Simulation summary

A neutral potassium vacancy in Br3CsIK3 (Pm-3m) (supercell size: 32 atoms, reference: pure elements) was studied in DFT (PBEsol), where its defect formation enthalpy ΔHf equals 4.48 eV.
Within DFT (PBE), vanadium-site chromium in cubic Laves phase V2Zr (site fraction 1/16) is found to have an energy of substitution of -0.23 eV.